{"compound": "hydroxylated α-cristobalite SiO2(101) (single silanols, 4.9 OH/nm²)", "system": "band of the antisymmetric C-H stretch of CH3 bonded to N (the lower in wavenumber of 2 such; 6 modes per cell) at the reacting site after the step O-H* + HfCp(NMe2)3 → O-Hf(NMe2)3* + CpH, simulation cell of 1.6 nm²", "method": "r²SCAN+rVV10", "remark": "the product may have lower forms", "mean length of the bonds involved in the stretch [angstrom]": 1.101, "longitudinal Cartesian force constant between the bonded atoms [eV/Å²]": 27.5}